Simulation summary

## HfZrO4 (Pc), (Y_Zr + N_O) complex, polar orthorhombic phase, Hf and Zr in alternate (001) planes, charge +3, spin 1/2, on the O site with 1 Hf and 2 Zr at a mean 2.11 Å, about C1 symmetry, nucleus: Zr with 7 O at 2.07 to 2.36 Å, 3.2 Å from the atom with the most spin
PBEsol on HSE06 geometries results
remark: the isotropic part is numerically unsure by about 3 MHz; the isotropic part lacks core polarization
⁹¹Zr Fermi contact term A_iso: -16.1 MHz

## monoclinic ZrO2 (P21/c), Nb on Zr's site next to Sr on Zr's site, charge 0, spin 1/2, about C1 symmetry, nucleus: Zr with 7 O at 2.03 to 2.25 Å, 3.12 Å from the atom with the most spin
PBEsol on HSE06 geometries results
remark: this charge is never the stable one; the isotropic part is numerically unsure by about 3 MHz; the isotropic part lacks core polarization
⁹¹Zr Fermi contact term A_iso: 4.47 MHz